* gas-phase dissociative electron attachment e⁻ + AsH2(tBu) → AsH2 + tBu⁻: ωB97M-V//ωB97X-D3(BJ) (remark: not checked against measurements) thermochemical threshold energy at 0 K 2.52 eV
* gas-phase dissociative electron attachment e⁻ + AsH2(NMe2) → AsH2 + NMe2⁻: ωB97M-V//ωB97X-D3(BJ) (remark: not checked against measurements) thermochemical threshold energy at 0 K 1.78 eV
* gas-phase dissociative electron attachment e⁻ + HNMe2 → NMe2⁻ + H, parent molecule: dimethylamine: r²SCAN-D4//ωB97X-D3(BJ) (remark: not checked against measurements) thermochemical threshold energy at 0 K 3.29 eV
* gas-phase ion-pair formation e⁻ + Mo(OEt) → Mo⁺ + OEt⁻ + e⁻: CCSD(T)//ωB97X-D3(BJ) (remark: not checked against measurements) thermochemical threshold energy at 0 K 8.50 eV
* reaction SbS2(g) + e⁻ → SbS⁺(g) + S(g) + 2e⁻: CCSD(T)//ωB97X-D3(BJ) (remark: not checked against measurements) thermochemical threshold energy at 0 K 9.99 eV
* dissociative ionization of gaseous SiHFI into SiHI + F⁺ + 2 e⁻ by electron impact: r²SCAN-D4//ωB97X-D3(BJ) (remark: not checked against measurements) thermochemical threshold energy at 0 K 22.82 eV
* the gas-phase dissociative ionization e⁻ + GaMe(CF3) → GaMe⁺ + CF3 + 2 e⁻: r²SCAN-D4//ωB97X-D3(BJ) (remark: not checked against measurements) thermochemical threshold energy at 0 K 9.18 eV
* the gas-phase dissociative electron attachment e⁻ + SiMe(NCO) → SiMe⁻ + NCO: ωB97M-V//ωB97X-D3(BJ) (remark: not checked against measurements) thermochemical threshold energy at 0 K 4.16 eV
* gas-phase dissociative ionization e⁻ + WCp(CO)2(NO) → WCp(CO)2⁺ + NO + 2 e⁻: r²SCAN-D4//ωB97X-D3(BJ) (remark: not checked against measurements; a ground state's spin is unsure) thermochemical threshold energy at 0 K 11.47 eV
* gas-phase dissociative electron attachment e⁻ + SeHMe → SeMe⁻ + H: CCSD(T)//ωB97X-D3(BJ) (remark: not checked against measurements) thermochemical threshold energy at 0 K 1.45 eV
* gas-phase ion-pair formation e⁻ + Ru(NMe2)3 → Ru(NMe2)2⁺ + NMe2⁻ + e⁻: PBE0-D3(BJ)//ωB97X-D3(BJ) (remark: not checked against measurements) thermochemical threshold energy at 0 K 8.87 eV
* Rh(CO)2⁺ + CO + 2e⁻ channel in electron ionization of gas-phase Rh(CO)3: PBE0-D3(BJ)//ωB97X-D3(BJ) (remark: not checked against measurements; a ground state's spin is unsure) thermochemical threshold energy at 0 K 9.31 eV
* the gas-phase ion-pair formation e⁻ + Mo(NtBu)(NMe2)2 → Mo(NMe2)2⁻ + NtBu⁺ (rearranged) + e⁻: PBE0-D3(BJ)//ωB97X-D3(BJ) (remark: not checked against measurements; the double hybrid and the other functionals disagree; a ground state's spin is unsure) thermochemical threshold energy at 0 K 9.96 eV
* dissociative electron capture by gaseous AlFBr2 to give AlFBr + Br⁻: CCSD(T)//ωB97X-D3(BJ) (remark: not checked against measurements) thermochemical threshold energy at 0 K 0.98 eV
* gas-phase dissociative ionization e⁻ + AlCpMe2 → AlMe2⁺ + Cp + 2 e⁻: B2GP-PLYP-D3(BJ)//ωB97X-D3(BJ) (remark: not checked against measurements) thermochemical threshold energy at 0 K 9.48 eV
* the gas-phase dissociative ionization e⁻ + P(CF3)2 → P(CF3) + CF3⁺ + 2 e⁻: B2GP-PLYP-D3(BJ)//ωB97X-D3(BJ) (remark: not checked against measurements) thermochemical threshold energy at 0 K 11.73 eV
* gas-phase ion-pair formation e⁻ + AlBr3(NHMe2) → AlBr3⁻ + HNMe2⁺ + e⁻: r²SCAN-D4//ωB97X-D3(BJ) (remark: not checked against measurements) thermochemical threshold energy at 0 K 8.08 eV
* gas-phase dissociative ionization e⁻ + GaMe2(NMe2) → GaMe(NMe2) + CH3⁺ + 2 e⁻: r²SCAN-D4//ωB97X-D3(BJ) (remark: not checked against measurements) thermochemical threshold energy at 0 K 13.17 eV
* reaction IrClBr(g) + e⁻ → IrCl⁺(g) + Br(g) + 2e⁻: ωB97M-V//ωB97X-D3(BJ) (remark: not checked against measurements; includes a large, rough spin-orbit shift) thermochemical threshold energy at 0 K 12.34 eV
* the gas-phase dissociative electron attachment e⁻ + BrNO → NBr + O⁻: B2GP-PLYP-D3(BJ)//ωB97X-D3(BJ) (remark: not checked against measurements) thermochemical threshold energy at 0 K 4.01 eV
* electron-impact ionization of GeH2(SiH3)(g) with fragmentation (ion: GeH2⁺ as weakly associated fragments, neutral: SiH3, outgoing electrons: 2): PBE0-D3(BJ)//ωB97X-D3(BJ) (remark: not checked against measurements) thermochemical threshold energy at 0 K 10.96 eV
* the gas-phase dissociative electron attachment e⁻ + Os(OH)4 → Os(OH)3⁻ + OH: r²SCAN-D4//ωB97X-D3(BJ) (remark: not checked against measurements; a ground state's spin is unsure) thermochemical threshold energy at 0 K 2.29 eV
* gas-phase dissociative ionization e⁻ + BCl3(PMe3) → BCl2(PMe3) + Cl⁺ + 2 e⁻: PBE0-D3(BJ)//ωB97X-D3(BJ) (remark: not checked against measurements) thermochemical threshold energy at 0 K 17.54 eV
* electron-induced heterolytic cleavage IrO2I → IrOI⁺ + O⁻ in the gas phase: B2GP-PLYP-D3(BJ)//ωB97X-D3(BJ) (remark: not checked against measurements; a ground state's spin is unsure) thermochemical threshold energy at 0 K 13.55 eV